With PBEsol, we obtain for the band of the bend of NH bonded to Hf and Si (the higher in wavenumber of 2 such; one mode per cell) at the reacting site after the step N-H* + HfCl4 → N-HfCl3* + HCl on Si(100)-(2×1), with one NH2 and one H on each dimer, and every NH2 on the same side of the row (1.2 nm² cell) (remark: the product may have lower forms) a harmonic frequency ω of 954 cm⁻¹. With HSE06-D3(BJ)//r²SCAN+rVV10, we obtain for the reaction Ni* + 2 Cl* + 2 PF3(g) → Ni vacancy + NiCl2(PF3)2(g) at a top Ni atom (originally bonded to 5 Cl) on NiCl$_2$ (10$\bar{1}$4) (1.44 nm² supercell) (remark: not checked against measurements) a total reaction energy per atom removed of 1.90 eV. With scalar-relativistic MP2, we obtain for an isolated system of one neutral titanium atom and one neutral platinum atom (lowest state identified, atoms colliding head-on, vs. initial relative kinetic energy) (remark: not checked against measurements; lacks spin-orbit coupling, which matters here; far from CCSD(T), as second order isn't enough) a r$_{min}$(E = 1 eV) of 1.580 Å, a r$_{min}$(E = 3 eV) of 1.540 Å and a r$_{min}$(E = 10 eV) of 1.440 Å. With PBE0-D3(BJ)//ωB97X-D3(BJ), we obtain for Br⁺ fragment ion production via e⁻ + CBrI$_2$ → CI$_2$ + Br⁺ + 2e⁻ in the gas phase (remark: not checked against measurements) a thermodynamic threshold energy at 0 K of 14.40 eV. With scalar-relativistic ωB97M-V, we obtain for an isolated system of one neutral phosphorus atom and one neutral cobalt atom (lowest state identified, atoms colliding head-on, vs. initial relative kinetic energy) (remark: not checked against measurements) a r$_{min}$(E = 1 eV) of 1.596 Å, a r$_{min}$(E = 3 eV) of 1.505 Å, a r$_{min}$(E = 10 eV) of 1.329 Å, a r$_{min}$(E = 30 eV) of 1.119 Å, a r$_{min}$(E = 100 eV) of 0.878 Å and a r$_{min}$(E = 300 eV) of 0.681 Å. With RPBE, we obtain for chlorine adatom on the clean ZrN (100) surface (adsorbate density 0.73 nm^-2) (remark: the same calculation in r2SCAN+rVV10 missed its lab check; the program warned about an electronic state) an adsorption energy E$_{ads}$ (negative = exothermic) of -4.30 eV and an adsorption energy referenced to half a gas-phase Cl$_2$ molecule of -3.01 eV. Calculations on Ga in place of Zn at the 180° domain wall on (21-30) in wurtzite ZnO (an IDB* with a kink every 2½ cells, whose step moves those kinks, charge +1, one defect per 89 Å² of wall) with HSE06 on r²SCAN+rVV10 geometries (remark: not checked against measurements; uncorrected for its images' field, which can attract the wall) yield a barrier to the wall stepping through the defect in the more favorable direction of 0.566 eV, an E$_a$ for the wall step through the defect, harder direction of 0.567 eV, an overall migration barrier of the domain wall past the defect in the easier direction of 0.573 eV and an overall energy barrier for the domain wall to pass the defect, harder direction of 0.634 eV. With HSE06 on r²SCAN geometries, we obtain for an O atom (neighbours Zn at 1.88 Å (which has 3 O), Zn at 1.96 Å (4 O), Zn at 2.03 Å (4 O), Zn at 2.08 Å (4 O); 2.53 Å from the defect) with the most spin in its sphere at interstitial H (charge 0; as H on metal; nearest metals Zn at 1.7 Å, Zn at 1.7 Å, Zn at 2.8 Å, Zn at 3.0 Å and Zn at 3.1 Å) in a-In–Ga–Zn–O with cation ratio In:Ga:Zn = 1:3:6 (remark: a learned potential made the glass; the structure isn't a minimum in HSE06; this form is never the stable one in HSE06) a s-projected atomic spin population (PAW sphere) of 0.005 electrons and a n$_p$↑ − n$_p$↓ within the atomic PAW sphere of 0.297 electrons. With harmonic transition-state theory on r²SCAN+rVV10//rev-vdW-DF2, we obtain for the reaction Ru(acac)3* → Ru(CH3C(O)CHC(CH2)O)(acac)2* + H* on Ru(0001) precovered with 1.3 acac per nm² (1.59 nm² cell, acac: acetylacetonate) (remark: the same calculation in rev-vdW-DF2 missed its lab check on clean surfaces' barriers; any barrier to entering the layer is left out; may be too fast, as any rise to the separated fragments isn't counted) a decadic logarithm of the reactive sticking coefficient at 300 °C in the absence of blocking by the layer of 0.0. With PBEsol, we obtain for a silicon-site vacancy in zirconium disilicide [Cmcm] (remark: the same calculation in r2SCAN missed its lab check on diffusion in compounds) an effective formation energy at 300 °C and exact stoichiometry of 1.26 eV. With r²SCAN+rVV10//rev-vdW-DF2, we obtain for the reaction Co(iPr-dad)* → Co(CH3CH(CH3)NCHCNCH(CH3)CH3)* + H* on Co/Si-terminated CoSi(100) (iPr-dad: 1,4-diisopropyl-1,4-diazabutadiene) (remark: the same calculation in rev-vdW-DF2 missed its lab check; the energy of spin polarization is rev-vdW-DF2's; the program warned about an electronic state; the slab's lower magnetic state isn't used) an intrinsic activation energy of the surface step, from the adsorbed reactant of 0.62 eV. With harmonic transition-state theory on r²SCAN+rVV10//rev-vdW-DF2, we obtain for the reaction Rh(EtCp)(chd)* + O* → Rh(cyclo[CH2CHCHCHCHCH])(EtCp)* + OH* on Rh(211) (chd: 1,3-cyclohexadiene) (remark: the same calculation in rev-vdW-DF2 missed its lab check on barriers; the barrier may be too low, as DFT didn't follow the whole path; a much lower path may exist; the slab's lower magnetic state isn't used) a log10(k$_f$/s⁻¹) at 200 °C, per site at unit coverages of -7.2, a log10(k$_f$/s⁻¹) at 300 °C, per site at unit coverages of -3.7 and a log10(k$_f$/s⁻¹) at 400 °C, per site at unit coverages of -1.2.